DFT results

According to rev-vdW-DF2, Mo(cyclo[CCHCHCHCH])(CO)2(NO) adsorbed on Mo(110) (remark: a ligand is bound by another atom than usual; some starts fell apart, so it may be short-lived) has a Bader net charge Q_ads of -3.60 e, an adsorption-induced work function change at a coverage of one adsorbate per 1.75 nm² of -0.24 eV and a largest harmonic frequency of the adsorbed species of 3091 cm-1.
At the r²SCAN+rVV10 level, amorphous SiO2 bearing 4.1 OH per nm², with adsorbed O2 (molecular adsorbate, areal density 0.69 nm⁻²) (remark: one small patch, and a learned potential made the glass; the surface is metastable, as it has a lower form) shows a sum of the net atomic Bader charges over the adsorbate of -0.01 e, a vacuum level shift upon adsorption of 0.00 eV and an adsorbate magnetic moment, Hirshfeld spin analysis, magnitude of 1.98 μB.
At the r²SCAN+rVV10 level, Zr(NMe2)4 adsorbed on bare C54-TiSi2(001) (molecular adsorbate, areal density 0.64 nm⁻²) (remark: the thin slab distorts; the surface is metastable, as it has a lower form; a bond of the surface opens) shows a sum of the net atomic Bader charges over the adsorbate of -0.31 e and a Φ(with adsorbate) − Φ(without adsorbate) of -0.71 eV.
According to r²SCAN+rVV10, PCl3 on the bare CoSi2(111) surface, terminated by a complete Si-Co-Si trilayer (molecular adsorbate, areal density 0.91 nm⁻²) (remark: at best metastable, as a reacted form is lower in r2SCAN+rVV10) has a sum of the net atomic Bader charges over the adsorbate of -0.13 e and a Φ(with adsorbate) − Φ(without adsorbate) of -0.15 eV.
At the rev-vdW-DF2 level, RuO on B/Ru(0001) at an B precoverage of 23.6 atoms/nm² (surface cell area 1.02 nm²) (remark: the surface itself rearranges; the layer has a lower arrangement that the search missed; the search may have missed a lower arrangement of the layer) shows a Bader net charge Q_ads of -1.23 e, a change in surface work function after adsorption of -0.09 eV and a largest harmonic frequency of the adsorbed species of 981 cm-1.
According to rev-vdW-DF2, cyclo[C(CHC)CHCHCHCH] adsorbed on Al-terminated RuAl(100) has a Bader net charge Q_ads of -2.19 e, an adsorption-induced work function change at a coverage of one adsorbate per 1.07 nm² of 0.23 eV and a largest harmonic frequency of the adsorbed species of 3116 cm-1.
At the rev-vdW-DF2 level, the CH(O)CH2CH2CHCHCH ring adsorbed on Rh(111) shows a Bader net charge Q_ads of -0.50 e, an adsorption-induced work function change at a coverage of one adsorbate per 1.01 nm² of -1.03 eV and a largest harmonic frequency of the adsorbed species of 3021 cm-1.
According to r²SCAN+rVV10, Zr(NMe2)4 adsorbed on hydroxylated hexagonal La2O3(0001), with 10.0 OH per nm² (coverage 0.83 per nm², intact) (remark: one of several forms of this termination; the surface is metastable, as it has a lower form) has a sum of the net atomic Bader charges over the adsorbate of -0.08 e and a vacuum level shift upon adsorption of 0.98 eV.
According to r²SCAN+rVV10, atomic F adsorbed on fluorinated bixbyite In2O3(111), with 3.4 bridging F per nm² (coverage of 0.56 × 10¹⁴ cm⁻²) (remark: a self-trapped state could be lower; the gap nearly closes, so it's sensitive to the cell and method) has a sum of the net atomic Bader charges over the adsorbate of -0.79 e, a vacuum level shift upon adsorption of 0.12 eV and an adsorbate magnetic moment, Hirshfeld spin analysis, magnitude of 0.00 μB.
At the rev-vdW-DF2 level, CH3C(CH3)OH/Ir(111) shows a Bader net charge Q_ads of -0.04 e, an adsorption-induced work function change at a coverage of one adsorbate per 1.03 nm² of -0.86 eV and a largest harmonic frequency of the adsorbed species of 3507 cm-1.
At the r²SCAN+rVV10 level, amorphous Al2O3 bearing 7.2 OH per nm², with adsorbed SnCl4 (molecular adsorbate, areal density 0.90 nm⁻²) (remark: one small patch, and a learned potential made the glass; the surface is metastable, as it has a lower form) shows a sum of the net atomic Bader charges over the adsorbate of -0.16 e and a vacuum level shift upon adsorption of 1.05 eV.
At the rev-vdW-DF2 level, HCl/θ-CuAl2(001) (Al termination, Cl precoverage 5.5 nm⁻²) (surface cell area 1.46 nm²) (remark: an adsorbed state may be short-lived) shows a Bader net charge Q_ads of -0.03 e, a change in surface work function after adsorption of 0.05 eV and a largest harmonic frequency of the adsorbed species of 2492 cm-1.
At the rev-vdW-DF2 level, Cl adsorbed on the Si-terminated (112) surface of tetragonal MoSi2 with 9.7 preadsorbed O atoms per nm² (surface cell area 1.24 nm²) (remark: the surface itself rearranges; the layer rearranges into a lower form than its reference; the layer has a lower arrangement that the search missed; the search may have missed a lower arrangement of the layer; may include a further rebuilding of the surface) shows a Bader net charge Q_ads of -0.70 e, a change in surface work function after adsorption of 0.20 eV and a largest harmonic frequency of the adsorbed species of 334 cm-1.
At the rev-vdW-DF2 level, NH2/Cu(111) shows a Bader net charge Q_ads of -0.40 e, an adsorption-induced work function change at a coverage of one adsorbate per 0.9 nm² of -0.42 eV and a largest harmonic frequency of the adsorbed species of 3435 cm-1.
At the r²SCAN+rVV10 level, atomic N adsorbed on hydroxylated β-Ga2O3(010), with 5.8 terminal OH and 5.8 bridging OH per nm² (coverage of 0.73 × 10¹⁴ cm⁻²) (remark: at best metastable, as a reacted form is lower in r2SCAN+rVV10; a bond of the surface opens) shows a sum of the net atomic Bader charges over the adsorbate of -0.54 e, a vacuum level shift upon adsorption of 0.10 eV and an adsorbate magnetic moment, Hirshfeld spin analysis, magnitude of 0.60 μB.
At the rev-vdW-DF2 level, CN on Si-terminated TiSi(210) (b < c < a setting) shows a Bader net charge Q_ads of -1.60 e, an adsorption-induced work function change at a coverage of one adsorbate per 0.97 nm² of 0.16 eV and a largest harmonic frequency of the adsorbed species of 1377 cm-1.
At the rev-vdW-DF2 level, CH3N(C)CH/Co(0001) shows a Bader net charge Q_ads of -0.73 e, an adsorption-induced work function change at a coverage of one adsorbate per 0.85 nm² of -1.04 eV and a largest harmonic frequency of the adsorbed species of 3049 cm-1.
At the r²SCAN+rVV10 level, TiI4/Si(100)-(2×1)-H (one H bonded to each dimer atom) (molecular adsorbate, areal density 0.85 nm⁻²) shows a sum of the net atomic Bader charges over the adsorbate of 0.02 e and a vacuum level shift upon adsorption of 0.00 eV.
According to r²SCAN+rVV10, H2S adsorbed on bare Ge(100), with buckled dimers (p(2×2)) (coverage 0.78 per nm², intact) has a sum of the net atomic Bader charges over the adsorbate of 0.13 e and a vacuum level shift upon adsorption of -0.37 eV.
According to rev-vdW-DF2, AlH(CH3) on Al/Ni-terminated NiAl(110) has a Bader net charge Q_ads of 0.61 e, an adsorption-induced work function change at a coverage of one adsorbate per 0.94 nm² of -0.33 eV and a largest harmonic frequency of the adsorbed species of 3027 cm-1.
According to rev-vdW-DF2, SiICH2CHCH2 on δ-Ni2Si(100), Ni-terminated, in the b < a < c axis setting has a Bader net charge Q_ads of 0.06 e, an adsorption-induced work function change at a coverage of one adsorbate per 1.05 nm² of -0.36 eV and a largest harmonic frequency of the adsorbed species of 3096 cm-1.
At the r²SCAN+rVV10 level, Hf(NEtMe)4 adsorbed on bare RuO2(110) (molecular adsorbate, areal density 0.85 nm⁻²) (remark: partly dissociated, with a bond stretched by over 18%; the slab's magnetism is unchecked; the slab's magnetism is probably much exaggerated; at best metastable, as a reacted form is lower in r2SCAN+rVV10) shows a sum of the net atomic Bader charges over the adsorbate of 0.77 e, a Φ(with adsorbate) − Φ(without adsorbate) of -1.56 eV and an adsorbate magnetic moment, Hirshfeld spin analysis, magnitude of 0.43 μB.
According to rev-vdW-DF2, adsorbed MoF on Si-terminated Mo5Si3(110) has a Bader net charge Q_ads of 0.04 e, an adsorption-induced work function change at a coverage of one adsorbate per 1.01 nm² of 0.38 eV and a largest harmonic frequency of the adsorbed species of 638 cm-1.
According to rev-vdW-DF2, Ti(NH2)Cp adsorbed on N/Ti-terminated TiN(100) has a Bader net charge Q_ads of 0.06 e, an adsorption-induced work function change at a coverage of one adsorbate per 1.07 nm² of -0.02 eV and a largest harmonic frequency of the adsorbed species of 3436 cm-1.
At the r²SCAN+rVV10 level, SiH2(NMe2)2 adsorbed on bare monoclinic ZrO2(-111) (molecular adsorbate, areal density 0.75 nm⁻²) shows a sum of the net atomic Bader charges over the adsorbate of 0.19 e and a vacuum level shift upon adsorption of -0.45 eV.
At the r²SCAN+rVV10 level, SiMe3Cl adsorbed on 4H-SiC(0001), with one H on each top Si atom (coverage 1.02 per nm², intact) shows a sum of the net atomic Bader charges over the adsorbate of -0.01 e and a vacuum level shift upon adsorption of -0.33 eV.
According to rev-vdW-DF2, SiH2OCH(CH2N(CH3)2)(CH3) adsorbed on the Ni(111) surface has a Bader net charge Q_ads of 0.32 e, an adsorption-induced work function change at a coverage of one adsorbate per 0.85 nm² of -1.45 eV and a largest harmonic frequency of the adsorbed species of 3031 cm-1.
According to rev-vdW-DF2, adsorbed Nb(CH2)(CH3)2Cl2 on Si-terminated NbSi2(10-12) (remark: a bond is so stretched that an adsorbate may be little more than its pieces; some starts fell apart, so it may be short-lived) has a Bader net charge Q_ads of -1.76 e, an adsorption-induced work function change at a coverage of one adsorbate per 1.53 nm² of -0.18 eV and a largest harmonic frequency of the adsorbed species of 3031 cm-1.
At the rev-vdW-DF2 level, Mo((CH3)3CNH2)(NH2) adsorbed on Mo/N-terminated β-Mo2N(001) shows a Bader net charge Q_ads of 0.07 e, an adsorption-induced work function change at a coverage of one adsorbate per 1.08 nm² of -1.27 eV and a largest harmonic frequency of the adsorbed species of 3393 cm-1.
According to rev-vdW-DF2, an AlClI adsorbate on γ-phase TiAl(110) with Al termination has a Bader net charge Q_ads of -0.78 e, an adsorption-induced work function change at a coverage of one adsorbate per 1.37 nm² of 0.28 eV and a largest harmonic frequency of the adsorbed species of 374 cm-1.
According to r²SCAN+rVV10, SiH2 on clean monoclinic HfO2(-111) (molecular adsorbate, areal density 0.76 nm⁻²) (remark: a bond of the surface opens) has a sum of the net atomic Bader charges over the adsorbate of 1.63 e and a vacuum level shift upon adsorption of -0.16 eV.
According to rev-vdW-DF2, SiClCH3 adsorbed on Co/Si-terminated CoSi(100) has a Bader net charge Q_ads of 0.08 e, an adsorption-induced work function change at a coverage of one adsorbate per 1.17 nm² of -0.17 eV and a largest harmonic frequency of the adsorbed species of 3031 cm-1.